Computed values

When F_i in hexagonal Ta5N6 [P63/mcm] (most favorable position, F surrounded by 6 N and 2 Ta atoms) is calculated with r2SCAN meta-GGA (remark: the real crystal is probably full of vacancies, unlike this ideal one), the shortest F-N distance is 2.12 Å, the shortest F-Ta distance is 2.21 Å and the distance of F from the nearest ideal N site is 1.75 Å.